{"compound": "KNaSe", "space_group": "F-43m", "method": "DFT (PBEsol)", "transverse wave speed c_T in a polycrystalline solid [km s⁻¹]": 1.785, "Θ_D (elastic) [K]": 188.3}
{"compound": "NaIn2Br3", "space_group": "Immm", "method": "BLYP", "transverse wave speed c_T in a polycrystalline solid [km s⁻¹]": 1.176, "Θ_D (elastic) [K]": 117.7}